Q: What does r2SCAN+rVV10 give for the reaction OH* + MeSO3H → O3SMe* + H2O (surface group's replacement) on hydroxylated hexagonal-phase La2O3 (0001) (OH coverage = 10.0 nm⁻²) (1.20 nm² cell) (remark: not checked against measurements; no saddle was found; the product isn't quite the equation's)?
A: The E_a from the start of the path is 0.00 eV and the energetic span δE, max(E_j − E_i) with state j after state i, desorption included is 0.22 eV.